Within HSE, the (010) surface of TiRu3Al2 (Cmmm) (12.7 Å film) is found to have a calculated band gap of 0.00 eV.